Ge4P3H7 (R3)
functional: HSE06 with spin-orbit coupling
calculated bandgap: 3.89 eV

BaCu2GeO4 (I222)
functional: DFT-HSE06
calculated bandgap: 1.78 eV